| crystal | functional | remark | position of the Fermi level at room temperature [eV] | log10 concentration at the solubility limit (at./cm³) | supersaturation of the dopant [eV] |
|---|---|---|---|---|---|
| ZnO, doped with 10^20.7 cm⁻³ Li, grown at 400 °C with anion share 0.98 and 10^0 bar of hydrogen, annealed at 400 °C | r²SCAN | hydrogen from H2 or its compound with the anion, whichever gives it the lower chemical potential | 0.0188 | 19.80 | 0.185 |